{"compound": "ordered In0.5Ga0.5VO4", "space_group": "C2/m", "method": "r²SCAN", "largest normal-mode wavenumber at the simulation cell's Brillouin-zone center [cm^-1]": 961.5, "excess enthalpy over a mechanical mixture of Cmcm InVO4 and Cmcm GaVO4 [meV atom⁻¹]": -1.058}
{"compound": "K2CdBrCl3", "space_group": "Cm", "method": "r²SCAN", "largest normal-mode wavenumber at the simulation cell's Brillouin-zone center [cm^-1]": 234.4, "excess enthalpy over a mechanical mixture of C2/m K2CdBr4 and C2/m K2CdCl4 [meV atom⁻¹]": 6.044}